[WC] Cd2MgHg2ZnS6 [Cm]: enthalpy of mixing ΔH_mix from the Cm end members Cd2Hg3ZnS6 and Cd2Mg3ZnS6 = -0.386 meV per atom